Compound  Space group  System  Theory  Remark  Ionization energy [eV]
Sc2Ge2Te5  Cm  (010) surface, 5.8 Å film  r²SCAN  -  5.14
Br4 Cs1 Cu2 Li1(001)  No. 23  slab thickness = 13.5 Å  HSE06  -  6.38
Mg2ZnO3  P4/nmm  (001) surface, 12.7 Å film  HSE12s  -  5.88
F6 O1 Sn4(001)  No. 19  slab thickness = 8.0 Å  BLYP  -  5.70
KLaSSe  R3m  (11-20) surface, 10.8 Å film  HSE06  -  4.82
Al2 Ge2 Yb1(0001)  No. 164  slab thickness = 6.7 Å  r²SCAN  4f levels left out  4.37
Pb8 S4 Se1 Te3  -  atomically thin sheet  r²SCAN  doubtful  4.38
Br1 O2 Sr1 Tl1(010)  No. 11  slab thickness = 8.7 Å  HSE03  -  6.30
In2 P1 Sb1(100)  No. 5  slab thickness = 4.4 Å  r²SCAN  -  5.29
K1 Rb1 Se5(010)  No. 8  slab thickness = 12.6 Å  HSE06  doubtful: the cells may differ in a second way, such as a distortion that only some of them made, so their differences needn't come from the stated change  4.65
Ga1 N4 Sc1 Y2(010)  No. 12  slab thickness = 8.1 Å  r2SCAN+D3(BJ)  -  3.55
Ba2 S6 Th1(100)  No. 137  slab thickness = 10.9 Å  PBEsol  -  4.38
Cr1 Mn1 O6 Y2(010)  No. 14  slab thickness = 5.6 Å  HSEsol  not the ground state  5.75
I3 In1 Sn1(110)  No. 12  slab thickness = 8.6 Å  PBEsol  -  5.39
Cd1 Pb2 S1 Se2(010)  No. 44  slab thickness = 8.9 Å  LDA  -  4.75
Ca1 Sr1 Te4(100)  No. 125  slab thickness = 3.4 Å  r²SCAN  -  4.82
Ge2 Mg1 O6 Sn1  No. 146  atomically thin sheet, 3L  r2SCAN+rVV10  doubtful  6.20
Cl5 Cs2 Mo1 O1(100)  No. 107  slab thickness = 10.7 Å  PBEsol  -  5.24
LiGaSi2O6  C2/c  (001) surface, 9.9 Å film  HISS  -  8.11
InBiS  -  sheet  PBEsol  -  4.70
As3 Ga1 In4 Sb2(11-20)  No. 160  slab thickness = 6.6 Å  LDA  -  4.96
cobalt(III) chloride (CoCl3)  -  neutral Va_Co center in a sheet, supercell of 32 atoms  mBEEF  -  7.64
Cl6 Cs1 Re1(11-20)  No. 148  slab thickness = 4.7 Å  LDA  -  6.03
magnesium sulfide (MgS)  No. 136  (101) slab, slab thickness = 10.5 Å  HSE06  -  6.96
Cu1 K2 O2  -  thin film exposing the (110) face, ~11 Å thick, indexed on the ordered crystal's axes, outermost Cu replaced by Ni  HSE06  -  5.08
Se2 Te1 Y2(010)  No. 71  slab thickness = 8.4 Å  HSE12  -  5.95
Mg1 Pb1 Se3 Sn1(11-20)  No. 156  slab thickness = 6.2 Å  PBEsol  -  4.47
Cs1 P2 Rb1 Zn2(11-20)  No. 164  slab thickness = 6.1 Å  HSE06  -  3.80
Cl2 Mn1 O2 Sn2  -  S_Cl center in a sheet, 1 out of 10  HSE12  not the ground state  5.99
Mo2 S1 Se1 Te2  No. 8  atomically thin sheet, 4L  r²SCAN  doubtful  5.22
Al1 As1 Ga4 Sb4(010)  No. 8  slab thickness = 6.4 Å  LDA  -  4.87
Cu1 P1 Sr1(11-20)  No. 187  slab thickness = 14.1 Å  HSE06  -  3.16